Computed values

CdSe (F-43m), slip by 1/2[1-10] on (111), in the shuffle set by LDA on r2SCAN geometries (remark: not checked against measurements) => γus (normal relaxation only) 491 mJ/m²
C2H4(a) → CH2CH(a) + H(a) on the Mo(110) facet by r2SCAN+rVV10//rev-vdW-DF2 (remark: not checked against measurements) => energy change of the surface reaction, each species adsorbed on its own -0.52 eV
TiO2 in the rutile structure with Al on 1 of the Ti sites and F on 1 of the O sites in 8 formula units, energetically preferred among sampled configurations, (110) thin film coherent with IrO2, Cm structure by DD-PBE0 on r2SCAN+rVV10 geometries (remark: not checked against measurements) => computed electronic band gap 3.58 eV
NCO⁺ + Ga(NCO) + 2e⁻ fragmentation channel of gas-phase Ga(NCO)2 under electron impact by PBE0-D3(BJ)//ωB97X-D3(BJ) (remark: not checked against measurements) => thermochemical threshold Eth(0 K) 13.83 eV